Relaxed structures from a DFT study of these cases:
- bulk wurtzite Al0.67Sc0.33N; ordered alloy with zigzag chains of the rarer cation, stress-free
- bulk bcc W; stress-free
- a shorted capacitor of wurtzite Al0.67Sc0.33N (0001) between W(110) electrodes; 8 cation planes thick, ordered alloy with zigzag chains of the rarer cation, bcc W strained to fit the film, abrupt single-domain model

They can include metastable forms, forms that only their symmetry keeps from distorting, and reference structures, such as a clean host or a free molecule. Many lattices were held, and may come from another functional. Learned potentials proposed many of the starting structures, and made any amorphous part.

A periodic stack of film and electrode (48 Al, 78 N, 24 Sc and 60 W atoms), relaxed in r2SCAN+rVV10 with its third lattice vector free:
210
Lattice="5.6364 0 0 -2.8182 14.7152 0 0.0756 3.2244 32.0606" pbc="T T T"
N 2.995 1.852 1.721
N 0.164 3.05 1.754
N 0.135 6.692 1.848
N 2.893 8.034 1.781
N 2.836 11.496 1.799
N -0.006 12.903 1.787
N 2.65 14.661 1.938
N -0.153 9.816 2.009
N 2.683 4.917 2.051
Sc -0.886 14.746 2.241
Sc -0.839 4.879 2.278
Al 4.731 1.645 2.396
Al 1.913 3.222 2.423
Al -0.948 8.126 2.41
Sc 1.899 9.76 2.448
Al -1.011 11.466 2.441
Al 1.807 12.995 2.375
Al 1.888 6.588 2.465
N 4.623 1.754 4.266
N 1.805 3.091 4.282
N 1.804 6.686 4.325
N -1.04 8.018 4.292
N -1.067 11.575 4.307
N 1.761 12.902 4.258
N -0.769 4.883 4.443
N -0.795 14.706 4.4
N 1.998 9.787 4.549
Sc 2.778 4.885 4.797
Sc 2.76 14.679 4.796
Al 2.84 1.646 4.893
Al 0.023 3.204 4.895
Al 0.013 6.567 4.903
Sc -0.102 9.8 4.874
Al 2.799 11.485 4.929
Al -0.011 13.031 4.885
Al 2.835 8.11 4.955
N 2.902 1.749 6.765
N 0.084 3.106 6.768
N 0.082 6.67 6.782
N 2.909 8.014 6.814
N 2.89 11.585 6.795
N 0.072 12.931 6.768
N 2.673 14.696 6.944
N 2.68 4.884 6.953
N -0.159 9.8 7
Sc 4.763 4.885 7.334
Sc 1.939 9.797 7.338
Sc -0.886 14.701 7.346
Al 4.681 1.66 7.384
Al 1.866 3.202 7.38
Al 1.865 6.562 7.397
Al -0.952 8.107 7.425
Al -0.966 11.491 7.411
Al 1.85 13.028 7.4
N 4.595 1.764 9.257
N 1.778 3.099 9.253
N 1.788 6.669 9.271
N -1.029 8.011 9.291
N -1.039 11.586 9.281
N 1.777 12.92 9.274
N 4.836 4.888 9.482
N 2.021 9.795 9.482
N -0.809 14.697 9.486
Sc 2.732 4.881 9.81
Sc -0.075 9.8 9.821
Sc 2.729 14.703 9.827
Al 2.822 1.672 9.895
Al 0.007 3.194 9.892
Al 0.016 6.576 9.905
Al 2.829 8.106 9.906
Al 2.824 11.484 9.907
Al 0.007 13.014 9.911
N 2.895 1.776 11.765
N 0.079 3.086 11.763
N 0.097 6.684 11.774
N 2.911 8.005 11.781
N 2.909 11.581 11.783
N 0.092 12.906 11.783
N 2.643 4.879 11.937
N -0.148 9.794 11.955
N 2.646 14.702 11.953
Sc 4.748 4.889 12.243
Sc 1.942 9.791 12.303
Sc -0.889 14.698 12.272
Al 4.661 1.665 12.401
Al 1.847 3.204 12.399
Al 1.868 6.562 12.401
Al -0.947 8.114 12.402
Al -0.949 11.468 12.405
Al 1.867 13.02 12.41
N 4.569 1.77 14.281
N 1.76 3.099 14.282
N 4.825 4.9 14.331
N 1.813 6.657 14.282
N -1.007 8.016 14.283
N -1.006 11.561 14.286
N 1.815 12.924 14.292
N 2.031 9.79 14.442
N -0.811 14.684 14.376
Sc 2.777 4.865 14.809
Sc -0.043 9.784 14.838
Sc 2.764 14.729 14.817
Al 2.78 1.626 14.886
Al -0.041 3.253 14.857
Al 0.012 6.525 14.859
Al 2.846 8.119 14.889
Al 2.848 11.458 14.891
Al 0.016 13.044 14.862
N -0.043 3.201 16.725
N 0.082 6.581 16.728
N 0.101 12.971 16.732
N 2.775 1.687 16.772
N 2.917 8.031 16.774
N 2.929 11.545 16.778
N 2.639 4.845 16.964
N -0.137 9.78 17.021
N 2.642 14.763 16.973
Al 1.74 3.174 17.339
Al 1.864 6.551 17.331
Al 1.884 13.035 17.331
Al 4.565 1.756 17.366
Al -0.927 8.023 17.385
Sc 1.952 9.782 17.429
Al -0.919 11.527 17.377
Sc -0.936 14.661 17.52
Sc 4.668 4.896 17.584
N 4.113 2.668 19.119
N 1.282 2.713 19.151
N 1.803 7.002 19.181
N 4.624 7.127 19.158
N -0.9 12.416 19.164
N 1.937 12.578 19.176
W 2.628 3.637 20.368
W -0.199 3.652 20.382
W 0.428 6.104 20.396
W 3.262 6.107 20.408
W 2.35 10.973 20.438
W 3.397 13.441 20.389
W 0.567 13.461 20.398
W 1.537 8.59 20.46
W 4.307 8.599 20.513
W -0.425 10.957 20.491
W -1.399 15.863 20.475
W 1.474 15.861 20.456
W 0.589 2.413 22.639
W 3.406 2.414 22.628
W 1.506 4.866 22.648
W -1.325 12.22 22.649
W 1.504 12.231 22.648
W 4.327 4.872 22.65
W -0.385 7.33 22.664
W 2.42 7.319 22.654
W 0.561 9.776 22.713
W 3.365 9.782 22.716
W -0.372 14.665 22.666
W 2.441 14.668 22.677
W 2.439 3.641 24.883
W 5.256 3.641 24.884
W 0.575 6.095 24.911
W 3.386 6.104 24.892
W 1.491 8.541 24.946
W 4.313 8.546 24.921
W -0.357 11.005 24.92
W 2.46 10.997 24.924
W 0.568 13.451 24.892
W 3.389 13.45 24.914
W -1.291 15.911 24.887
W 1.524 15.912 24.891
W 4.283 4.877 27.107
W 1.515 12.226 27.142
W -0.336 14.693 27.124
W 2.488 14.684 27.13
W -2.256 17.127 27.112
W 0.552 17.136 27.109
W 1.49 4.871 27.161
W -0.392 7.311 27.191
W 2.445 7.321 27.184
W 0.56 9.761 27.167
W 3.404 9.783 27.18
W -1.293 12.233 27.169
W 5.124 3.758 29.218
W 2.415 10.975 29.281
W 0.765 13.418 29.259
W -1.254 15.816 29.299
W 0.586 6.061 29.368
W 4.424 8.475 29.417
W 1.495 8.617 29.351
W 3.441 13.463 29.421
W 1.554 15.996 29.427
W 2.317 3.493 29.466
W 3.265 6.045 29.47
W -0.497 11.04 29.489
N 4.75 5.116 31.031
N 1.877 6.361 31.216
N 1.885 9.9 31.242
N 2.085 12.984 31.295
N -1.167 14.861 31.265
N -0.875 11.24 31.528
N 1.723 16.044 31.472
N 2.145 3.288 31.665
N -0.734 8.156 31.802
Sc 2.841 17.836 31.795
Al 2.944 4.929 31.944
Sc 2.859 8.144 31.942
Sc -0.034 13.088 31.903
Al 0.11 6.502 31.977
Al 0.135 9.784 32.038
Al 2.933 11.343 31.976
Al 2.771 14.642 31.997
Al -0.031 16.257 31.966

A periodic stack of film and electrode (48 Al, 78 N, 24 Sc and 60 W atoms), relaxed in r2SCAN+rVV10 with its third lattice vector free:
210
Lattice="5.6364 0 0 -2.8182 14.7152 0 0.2226 0.0151 32.4318" pbc="T T T"
Al 2.808 11.428 0.006
Al 0.001 12.981 0.04
N -0.843 14.603 0.005
Al -0.134 3.182 0.105
Al 2.845 1.485 0.199
N 0.033 6.671 1.714
N 2.83 7.872 1.736
N 2.519 4.835 1.898
N -0.268 9.718 1.883
N 2.915 11.586 1.861
N 0.115 12.759 1.88
N 2.868 1.705 2.022
N -0.024 3.057 1.95
N 2.586 14.656 2.049
Sc 4.614 4.885 2.219
Sc 1.859 9.742 2.161
Sc -0.929 14.572 2.324
Al 1.767 6.495 2.394
Al -1.04 8.062 2.354
Al 1.784 3.177 2.453
Al -0.976 11.371 2.451
Al 1.85 12.963 2.495
Al 4.637 1.597 2.561
N -1.104 7.942 4.243
N 1.736 3.079 4.346
N 1.706 6.607 4.272
N -1.054 11.477 4.33
N 4.572 1.69 4.418
N 1.76 12.854 4.361
N -0.891 4.841 4.473
N 1.958 9.728 4.454
N -0.848 14.615 4.557
Sc 2.685 4.849 4.847
Sc -0.105 9.695 4.811
Al 2.763 1.604 4.913
Al -0.055 3.183 4.909
Al -0.071 6.505 4.875
Al 2.757 8.055 4.857
Al 2.787 11.381 4.894
Al -0.027 12.934 4.93
Sc 2.714 14.627 4.872
N 2.835 1.708 6.805
N 0.019 3.074 6.803
N 0.028 6.616 6.764
N 2.85 7.942 6.751
N 2.859 11.498 6.785
N 0.043 12.836 6.81
N 2.612 4.836 7.018
N -0.197 9.718 6.983
N 2.622 14.635 7.039
Sc 4.703 4.844 7.303
Sc 1.894 9.723 7.277
Sc -0.914 14.627 7.289
Al 4.62 1.616 7.378
Al 1.798 3.149 7.388
Al 1.8 6.522 7.379
Al -1.017 8.047 7.372
Al -1.004 11.397 7.383
Al 1.819 12.937 7.394
N 4.541 1.711 9.264
N 1.722 3.046 9.273
N 1.721 6.624 9.264
N -1.097 7.948 9.253
N -1.082 11.503 9.267
N 1.738 12.843 9.278
N 1.97 9.732 9.445
N -0.86 4.835 9.484
N -0.85 14.629 9.477
Sc 2.689 14.639 9.742
Sc 2.679 4.831 9.751
Sc -0.115 9.726 9.753
Al 2.767 1.603 9.855
Al -0.055 3.144 9.858
Al -0.054 6.521 9.862
Al 2.771 8.061 9.859
Al 2.78 11.402 9.864
Al -0.042 12.944 9.862
N 2.839 1.704 11.735
N 0.018 3.041 11.738
N 0.03 6.626 11.742
N 2.854 7.967 11.74
N 2.856 11.501 11.748
N 0.033 12.843 11.747
N 2.606 4.826 11.949
N -0.187 9.734 11.929
N 2.606 14.64 11.954
Sc 4.71 4.832 12.209
Sc -0.929 14.631 12.221
Al 4.607 1.61 12.337
Al 1.792 3.133 12.328
Al 1.811 6.525 12.319
Al -1.006 8.07 12.338
Sc 1.886 9.737 12.273
Al -1.002 11.402 12.344
Al 1.811 12.945 12.333
N 4.512 1.727 14.225
N 1.702 3.022 14.21
N 1.744 6.632 14.19
N -1.078 7.976 14.219
N -1.072 11.496 14.23
N 1.741 12.836 14.215
N 4.799 4.836 14.399
N -0.846 14.625 14.411
N 1.971 9.745 14.482
Sc 2.689 4.819 14.623
Sc 2.682 14.646 14.655
Al 2.74 1.598 14.832
Al -0.062 3.146 14.81
Al -0.029 6.523 14.776
Al 2.783 8.047 14.826
Sc -0.116 9.735 14.783
Al 2.797 11.429 14.846
Al -0.033 12.95 14.812
N 0.072 6.624 16.646
N 2.78 1.716 16.741
N -0.001 3.04 16.725
N 2.617 4.811 16.747
N 2.881 7.918 16.701
N 2.908 11.56 16.749
N 0.052 12.835 16.691
N 2.537 14.655 16.771
N -0.181 9.727 16.999
Sc 4.69 4.864 17.132
Sc 1.945 9.725 17.243
Sc -1.004 14.605 17.236
Al 4.57 1.577 17.277
Al 1.782 3.217 17.303
Al 1.847 6.441 17.274
Al -0.973 8.03 17.326
Al 1.82 13 17.294
Al -0.949 11.418 17.37
W -0.249 9.706 19.671
W 1.722 14.64 19.781
W 2.649 2.294 19.857
W -0.172 2.416 19.854
W 0.711 4.892 19.925
W 3.48 4.86 19.87
W -1.178 7.273 19.95
W 1.638 7.322 19.944
W -2.156 12.188 19.87
W 0.669 12.236 19.869
W 2.578 9.722 20.026
W -1.125 14.593 20.028
W 0.709 1.148 22.092
W 3.562 1.143 22.076
W 1.68 3.599 22.069
W 4.486 3.595 22.068
W -0.222 6.046 22.109
W 2.597 6.047 22.116
W 0.702 8.517 22.122
W 3.558 8.511 22.125
W -1.15 10.954 22.08
W 1.622 10.956 22.094
W -0.194 13.398 22.113
W 2.588 13.4 22.086
W -0.219 2.381 24.306
W 2.601 2.367 24.28
W 0.714 4.828 24.344
W 3.556 4.827 24.328
W 1.654 7.286 24.331
W -2.088 12.185 24.336
W -1.157 7.277 24.375
W -0.224 9.732 24.353
W 2.605 9.735 24.366
W 0.725 12.185 24.351
W -1.171 14.631 24.354
W 1.651 14.63 24.365
W 3.493 1.197 26.483
W 1.66 3.586 26.499
W 1.684 10.969 26.545
W 0.671 1.157 26.593
W 4.469 3.592 26.583
W -0.16 6.131 26.634
W 2.589 6.058 26.553
W 0.787 8.504 26.574
W 3.563 8.46 26.644
W -1.16 10.937 26.561
W 2.629 13.361 26.574
W -0.233 13.344 26.673
W 1.478 14.657 28.607
N 4.558 3.516 28.691
W 0.704 4.461 28.719
W 3.614 5.331 28.705
W -0.155 9.719 28.676
W 1.347 0.085 28.835
W 2.679 9.809 28.782
N -0.076 13.301 28.799
N -0.191 6.256 28.934
W 1.741 7.302 29.172
N 1.165 10.887 29.606
N 2.957 1.085 29.686
W 5.125 2.062 29.847
W -1.228 7.733 29.759
W -1.067 11.928 29.752
W 2.216 12.506 29.797
N 2.317 4.373 29.867
W 1.923 2.542 30.263
N 1.75 6.845 31.378
N -1.032 7.931 31.639
N -0.843 11.626 31.704
N 1.98 12.873 31.734
N 4.752 1.761 31.813
N 1.935 2.92 32.124
Sc 2.863 4.938 32.091
Sc 0.143 9.767 32.113
N 4.913 4.836 32.196
Al 0.109 6.502 32.284
Al 2.817 8.12 32.313
N 2.15 9.829 32.329
Sc 3.009 14.663 32.306
